Calculated properties

We ran GGA-PBEsol on neutral silicon on the copper site (SiCu) (next to 6 Cu and 6 Si) in Cu3Si2 (#166) (Si-rich limit, 35-atom supercell) and found that its E_form is 1.02 eV. We ran r²SCAN on Mo substituting for Fe in FeCo7 (Fm-3m) (1 in 4) and found that its substitutional energy is 1.22 eV. We ran r²SCAN on neutral oxygen at an interstitial site (O_i) in Ni2TeY5 (#69) (supercell size: 32 atoms, reference: pure elements) and found that its E_form is -5.31 eV. We ran PET-MAD-S 1.6 (machine-learned potential) on AsI6Li2Tl (#148) and found that its E_f is -0.92 eV per atom. When Rb substituting for Cs in CsLi2H3O3 (P21/m) (1 in 4) is calculated with RS-DDH, the computed max. energy gap near EF is 7.980 eV and the computed energy gap between occupied and unoccupied states is 7.980 eV. We ran LDA on the (11-20) surface of Mo3NiRu2 (#187) (8.2 Å thin film) (remark: doubtful: it includes the strain energy of another functional's geometry) and found that its surface energy σ is 3.18 J/m2. When CdPbS2Se2Sn2 (#12) is calculated with r²SCAN, the compression modulus is 40 GPa. We ran BEEF-vdW on S8SnTaTi2 (#10) and found that its volume is 22.3 Å3/atom. When the (10-10) surface of Al2PZr6 (#189) (13.0 Å thin film) is calculated with MACE-MPA-0 (machine-learned potential), the surface energy σ is 1.70 J/m2. When the (11-20) surface of CoPd (#187) (5.3 Å thin film) is calculated with MEAM (force field), the surface energy σ is 1.94 J/m2. When the (001) surface of WSi (P4/nmm) (11.2 Å film) is calculated with LDA, the work function φ is 4.51 eV. When bulk PdIn (B2, Pm-3m) is measured, the band gap is 0 eV (a metal, no gap). When the (100) surface of PdIn (C2/m) (17.7 Å film) is calculated with HSE, the computed Eg is 0.00 eV.